Computed values

Formula & Symmetry & Functional & Result \\
\hline
rhombohedral Fr$_4$HgBi$_2$ & R$\bar{3}$m & r²SCAN+rVV10 & effective hole mass parallel to the ab plane 0.99 m0; hole effective mass along the c axis 1.1 m0 \\
rhombohedral ordered Sr$_{0.5}$Ca$_{0.5}$InBr$_{3}$ & R3 & r²SCAN+rVV10 & average Bader volume per Sr atom 19.4 Å3; average Bader volume per Ca atom 13.8 Å3; average Bader volume per In atom 34.7 Å3; average Bader volume per Br atom 42.4 Å3 \\
TiV4Fe & C2/m & r²SCAN & largest spin magnetic moment in an atom-centered sphere 1.86 Bohr magnetons \\
triclinic CoP$_4$O$_{12}$ & P$\bar{1}$ & r²SCAN+U & formation energy -2.02 eV/atom \\